Computed values

In3CoZr5 [P6_3/mcm, hexagonal]; DFT (r2SCAN); formation energy per atom -0.35 eV/atom
Rb2Mn3Te4 [Ibam]; Boltzmann equation in the hybrid HSE06; κ_C/(κ_P + κ_C) at room temperature (phonon BTE, HSE06) 19.56 %; mean phonon Γ/ω (HSE06, 300 K) 3.3 %
hexagonal lanthana; r2SCAN with independent particles and HSE06's gap, at 589 nm; double refraction at 589 nm (if that is longer than the direct-gap wavelength) 0.026; refractive index n at 589 nm (below the direct band gap) 2.08
Sc2MnO4 [Fd-3m, cubic], (100) facet; DFT (r2SCAN) (remark: may be polar); specific surface energy 1.59 J m-2
Cd3Ni2La2 [Cmmm, orthorhombic]; r2SCAN with the coupling to phonons; electronic heat capacity coefficient calculated with r2SCAN, after any correction for spin-orbit interaction 16.17 mJ/(mol K²)
fluorite-type cobalt disilicide [Fm-3m, cubic]; DFT (r2SCAN); net spin moment 0.00 μ_B/atom
AlZnAsS [P3m1, trigonal]; r2SCANh; formation energy per atom -0.83 eV/atom
Ag2SiTe2Se [Cmc2_1, orthorhombic]; HSE06 with spin-orbit coupling where it matters, over all directions; m_e* 0.16 m₀